Calculations on a two-dimensional (2D) nanosheet of NaSbSeTe (Pmn2₁) (2 monolayers) with hybrid DFT (HSE06) yield a valence band maximum below the vacuum level of 4.77 eV.
Calculations on the (10-10) surface of wurtzite MgTe (P63mc) (4.0 Å film) with HSE06@PBE yield a valence band maximum below the vacuum level of 6.32 eV.
Calculations on the (010) surface of La₃LuO₆ (Cm) (t_film = 7.7 Å) with DFT (r2SCAN) yield a valence band maximum below the vacuum level of 4.22 eV.
Calculations on the (010) surface of SnGe₄Se₂Te₃ (Cm) (t_film = 8.2 Å) with rSCAN yield a valence band maximum below the vacuum level of 4.83 eV.
With HSEsol, we obtain for the (110) surface of chalcopyrite CuGaSe2 (I-42d) (8.0 Å film) a valence band maximum below the vacuum level of 5.96 eV.
Calculations on a two-dimensional (2D) nanosheet of In₆Te₃Se₂S with LAK (remark: doubtful) yield a valence band maximum below the vacuum level of 5.85 eV.
Calculations on the (001) surface of CsI3 (Pnma) (10.1 Å film) with DFT (PBE) yield a valence band maximum below the vacuum level of 5.91 eV.
With DFT (LDA), we obtain for a sheet of Cr3AlO4Cl4 a valence band maximum below the vacuum level of 5.67 eV.
With DFT (PBE), we obtain for the (010) surface of M'-YTaO₄ (t_film = 11.1 Å) a valence band maximum below the vacuum level of 7.53 eV.
Calculations on the (100) surface of BiTaTe₄ (Pmn2₁) (t_film = 5.8 Å) with DFT (PBE) yield a valence band maximum below the vacuum level of 4.73 eV.
With hybrid DFT (HSE06), we obtain for the (010) surface of HfSnO4 (Cmmm) (6.9 Å film) a valence band maximum below the vacuum level of 8.77 eV.
Calculations on the (100) surface of Cd₂HgSSe₂ (Imm2) (t_film = 6.4 Å) with PBE+D3 yield a valence band maximum below the vacuum level of 5.55 eV.
With AM05, we obtain for the (010) surface of Ge₂NPO (Cc) (t_film = 6.2 Å) a valence band maximum below the vacuum level of 5.43 eV.
Calculations on the (010) surface of Sn2STe (Cm) (4.3 Å film) with DFT (PBEsol) yield a valence band maximum below the vacuum level of 4.80 eV.
Calculations on a two-dimensional (2D) nanosheet of ZrSSe (P3m1) (3 monolayers) with DFT (r2SCAN) (remark: doubtful) yield a valence band maximum below the vacuum level of 6.06 eV.
Calculations on a two-dimensional (2D) nanosheet of InTe (P6₃/mmc) (1 layer thick) with PBE+D3(BJ) yield a valence band maximum below the vacuum level of 5.46 eV.
With PBE+D3(BJ), we obtain for the (110) surface of Ba₂AgSb (Fm3̄m) (t_film = 14.8 Å) a valence band maximum below the vacuum level of 2.36 eV.
Calculations on a (100) thin film of SiO₂ (approx. thickness 8 Å, Se instead of the outermost O) with DFT (LDA) yield a valence band maximum below the vacuum level of 5.87 eV.
Calculations on the (010) surface of monoclinic Ga₂S₃ (Cc) (t_film = 6.4 Å) with HSE06@PBE yield a valence band maximum below the vacuum level of 6.76 eV.
Calculations on the (112̄0) surface of CsNbF₆ (R3̄) (t_film = 12.0 Å) with rSCAN yield a valence band maximum below the vacuum level of 10.01 eV.
Calculations on the (010) surface of ordered Hf₀.₅Ti₀.₅O₂ (Pc) (t_film = 4.9 Å) with DFT (LDA) yield a valence band maximum below the vacuum level of 7.98 eV.
With PBE0@PBE, we obtain for the (110) surface of zinc-blende AlP (F4̄3m) (t_film = 13.6 Å) a valence band maximum below the vacuum level of 6.55 eV.
Calculations on the (112̄0) surface of AuAlTe₂ (P3m1) (t_film = 4.4 Å) with DFT (r2SCAN) yield a valence band maximum below the vacuum level of 5.72 eV.
Calculations on the (010) surface of Ge₂Sb₂Te₅ (Cm) (t_film = 6.1 Å) with DFT (PBE) yield a valence band maximum below the vacuum level of 4.54 eV.
Calculations on a two-dimensional (2D) nanosheet of 1T-SnSSe (2 monolayers) with HSE06@PBE (remark: doubtful) yield a valence band maximum below the vacuum level of 6.86 eV.
Calculations on the (0001) surface of Lu2O3 (P-3m1) (16.9 Å film) with DFT (r2SCAN) yield a valence band maximum below the vacuum level of 6.96 eV.
With HSE06@PBE, we obtain for the (001) surface of SiGe (C2/c) (11.1 Å film, hydrogen-capped) a valence band maximum below the vacuum level of 5.16 eV.
Calculations on the (112̄0) surface of CdZn₂SeTe₂ (P3m1) (t_film = 8.5 Å) with PBE+D3 yield a valence band maximum below the vacuum level of 5.34 eV.
With DFT (PBEsol), we obtain for the (001) surface of monoclinic HfO₂ (P2₁/c) (t_film = 10.6 Å) a valence band maximum below the vacuum level of 7.22 eV.
With DFT (PBEsol), we obtain for the (110) surface of ZrSiO₄ (I4₁/amd) (t_film = 7.0 Å) a valence band maximum below the vacuum level of 7.80 eV.
Calculations on a (0001) film of Al2O3 (about 13 Å thick, with Sc for the outermost Al) with DFT (LDA) yield a valence band maximum below the vacuum level of 3.21 eV.
With vdW-DF-cx, we obtain for a two-dimensional (2D) nanosheet of rhombohedral BN (2 monolayers) (remark: doubtful) a valence band maximum below the vacuum level of 5.88 eV.